First-principles data

bare AlN (10-10) substrate, surface Al atom (bonded to 3 N, and to N of the adsorbate; level with the adsorbate-free surface's top heavy atom; Al-N 1.80 to 1.89 Å, Al-adsorbate N 2.00 Å; one of 3 alike) beside reacted Ta(NMe2)5 (split into C8H24N4Ta (on Al and N) and C2H6N (on Al)), coverage 0.59 per nm² by HSE06 ΔSCF on r2SCAN+rVV10 geometries (remark: its lab check passed, but had no case like this; other products may be lower) → binding energy offset of the aluminum 2p3/2 photoemission peak from the substrate's own peak 0.19 eV
bare amorphous Al2O3, surface Al atom (bonded to 3 O, and to N of the adsorbate; 0.2 Å below the adsorbate-free surface's top heavy atom) beside intact adsorbed HNMe2, coverage 0.90 per nm² by PBEsol ΔSCF on r2SCAN+rVV10 geometries (remark: one small patch, and a learned potential made the glass) → binding energy offset of the aluminum 2p3/2 photoemission peak from the substrate's own peak -0.77 eV